Simulation summary

Ni<sub>2</sub>LuB<sub>2</sub>C in I4/mmm, #139 | GGA-PBE | density of states within about 0.2 eV of the Fermi energy: 0.507 states/eV per atom